* EtSH adsorbed on α-cristobalite SiO2(101) with 4.9 single silanols per nm², intact molecule, surface coverage 0.61 nm^-2: RPBE-D3//r2SCAN+rVV10 (remark: the same calculation in r2SCAN+rVV10 missed its lab check) adsorption energy (negative if bound) -0.58 eV